1. Ru$_4$SbAs$_3$S$_4$ (P1, No. 1): PET-OMAD-S (machine-learned potential) shear modulus (VRH average) 94.36 GPa, Hill-averaged Young's modulus 234.0 GPa, maximum zone-centre phonon frequency ω$_{max}$ of the modelled cell 420.8 cm⁻¹, energy of mixing ΔE$_{mix}$ (reference states: RuAsS and RuSbS, both in space group P21) 28.00 meV per atom, Poisson's ratio (Hill) 0.240, polycrystalline longitudinal sound velocity 6.118 km s⁻¹
2. Mg$_4$VO$_5$ (I4/m, No. 87): DFT (PBEsol) (remark: not the ground state) shear modulus (VRH average) 118.3 GPa, Hill-averaged Young's modulus 286.9 GPa, elastic stiffness coefficient c$_{11}$ 325.8 GPa, elastic stiffness coefficient c$_{12}$ 89.21 GPa, elastic stiffness coefficient c$_{13}$ 84.13 GPa, elastic stiffness coefficient c$_{33}$ 330.7 GPa
3. Ag$_2$Cu$_2$Pd (Amm2, No. 38): EAM (force field) shear modulus (VRH average) 35.35 GPa, Hill-averaged Young's modulus 97.07 GPa, maximum zone-centre phonon frequency ω$_{max}$ of the modelled cell 208.7 cm⁻¹, energy of mixing ΔE$_{mix}$ (reference states: Ag$_2$Cu$_3$ and Ag$_2$Pd$_3$, both in space group I4/mmm) -1.112 meV per atom, Poisson's ratio (Hill) 0.373, polycrystalline longitudinal sound velocity 4.154 km s⁻¹
4. Ti$_2$Pt$_2$Pd (P4/mbm, No. 127): EAM (force field) shear modulus (VRH average) 22.06 GPa, Hill-averaged Young's modulus 62.80 GPa, elastic stiffness coefficient c$_{11}$ 151.1 GPa, elastic stiffness coefficient c$_{12}$ 138.1 GPa, elastic stiffness coefficient c$_{13}$ 123.5 GPa, elastic stiffness coefficient c$_{33}$ 154.7 GPa
5. SrScAgTe$_3$ (P2$_1$/m, No. 11): DFT (PBEsol) shear modulus (VRH average) 17.51 GPa, Hill-averaged Young's modulus 45.78 GPa, Poisson's ratio (Hill) 0.307, polycrystalline longitudinal sound velocity 3.213 km s⁻¹, polycrystalline shear wave velocity 1.695 km s⁻¹
6. VNbCSn (P-6m2, No. 187): SevenNet-l3i5 (machine-learned potential) shear modulus (VRH average) 48.03 GPa, Hill-averaged Young's modulus 131.8 GPa, elastic stiffness coefficient c$_{11}$ 245.3 GPa, elastic stiffness coefficient c$_{12}$ 144.0 GPa, elastic stiffness coefficient c$_{13}$ 132.9 GPa, elastic stiffness coefficient c$_{33}$ 240.3 GPa
7. Ba$_4$SnGeP$_4$ (P2$_1$, No. 4): PET-MAD-S 1.6 (machine-learned potential) shear modulus (VRH average) 21.05 GPa, Hill-averaged Young's modulus 53.20 GPa, maximum zone-centre phonon frequency ω$_{max}$ of the modelled cell 348.8 cm⁻¹, energy of mixing ΔE$_{mix}$ (reference states: Ba$_2$GeP$_2$ and Ba$_2$SnP$_2$, both in space group P21/c) 8.542 meV per atom, Poisson's ratio (Hill) 0.264, polycrystalline longitudinal sound velocity 3.761 km s⁻¹
8. Ir$_2$Pd$_2$Co$_3$NiSi$_4$ (Fmm2, No. 42): SevenNet-l3i5 (machine-learned potential) shear modulus (VRH average) 60.15 GPa, Hill-averaged Young's modulus 166.3 GPa, maximum zone-centre phonon frequency ω$_{max}$ of the modelled cell 424.1 cm⁻¹, energy of mixing ΔE$_{mix}$ (reference states: IrPdNi$_2$Si$_2$ and IrPdCo$_2$Si$_2$, both in space group P4mm) -0.515 meV per atom, Poisson's ratio (Hill) 0.382, polycrystalline longitudinal sound velocity 5.520 km s⁻¹
9. FrRuF$_6$ (R-3m, No. 166): DFT (PBEsol) shear modulus (VRH average) 5.09 GPa, Hill-averaged Young's modulus 13.44 GPa, elastic stiffness coefficient c$_{11}$ 22.80 GPa, elastic stiffness coefficient c$_{12}$ 9.46 GPa, elastic stiffness coefficient c$_{13}$ 5.34 GPa, elastic stiffness coefficient c$_{33}$ 25.83 GPa
10. Cd4ZnO5 (R3m): DFT (r2SCAN) shear modulus (VRH average) 17.21 GPa, Hill-averaged Young's modulus 49.10 GPa, elastic stiffness coefficient c$_{11}$ 136.2 GPa, elastic stiffness coefficient c$_{12}$ 89.94 GPa, elastic stiffness coefficient c$_{13}$ 93.52 GPa, elastic stiffness coefficient c$_{33}$ 184.1 GPa
11. Rb$_4$HfTe$_4$ (I-42m, No. 121): PET-MAD-S 1.6 (machine-learned potential) shear modulus (VRH average) 6.23 GPa, Hill-averaged Young's modulus 16.28 GPa, elastic stiffness coefficient c$_{11}$ 24.28 GPa, elastic stiffness coefficient c$_{12}$ 8.86 GPa, elastic stiffness coefficient c$_{13}$ 6.74 GPa, elastic stiffness coefficient c$_{33}$ 33.95 GPa
12. orthorhombic iron tetraboride: SevenNet-0 (machine-learned potential) shear modulus (VRH average) 58.79 GPa, Hill-averaged Young's modulus 160.6 GPa, Poisson's ratio (Hill) 0.366, polycrystalline longitudinal sound velocity 7.789 km s⁻¹, polycrystalline shear wave velocity 3.580 km s⁻¹, elastic Debye temperature θ$_D$ 622.7 K